Task: estimate the DFT-r2SCAN result for CaCoGa6 (space group P4/mmm).
Answer: L* value 80, redness (a*) -2, CIELAB b* 2 and colour coordinate C* (CIELAB) 3

Task: estimate the DFT-HSE06 result for CaEuH6Re (space group F-43m).
Answer: calculated bandgap energy 0.8 eV